DFT results

At the r²SCAN+rVV10//rev-vdW-DF2 level, Ru(CH2CHCH2) adsorbed on Ru(0001) (remark: the same calculation in rev-vdW-DF2 missed its lab check) shows a ΔE_f (vs. Ru(s), CH₄(g), H₂(g)) of 3.21 eV.
At the r²SCAN+rVV10//rev-vdW-DF2 level, Mo(CH₂CHCH₂)(CH₂CHCH) adsorbed on the Mo (110) facet (remark: the same calculation in rev-vdW-DF2 missed its lab check; some starts fell apart, so it may be short-lived) shows a ΔE_f (vs. Mo(s), CH₄(g), H₂(g)) of 4.19 eV.
According to r²SCAN, oxygen interstitial in low-density a-InGaZnO₄ with a density of 5.24 g cm⁻³ (at a site where it rests at charge 0 as a peroxide ion, with O bonded to Ga at 1.93 Å, Zn at 2.25 Å, In at 2.48 Å, and O bonded to Zn at 2.11 Å, In at 2.15 Å, Zn at 2.38 Å, Fermi level at the conduction band minimum, against ½O2) (remark: a learned potential made the glass; not checked against measurements, and a related check on crystals missed; a single hole may be bound too weakly; one site in one model; a lower form of another sort isn't counted) has a defect formation energy E^f[X^q] for q = -1 of -0.28 eV.